DFT results

Calculations on a lead-on-thallium substitution in orthorhombic TaTlS3 in Pnma with HSE06 yield a (+/0) thermodynamic transition level above the valence band edge of 1.09 eV and a (+/0) thermodynamic transition level below the conduction band edge of 0.00 eV.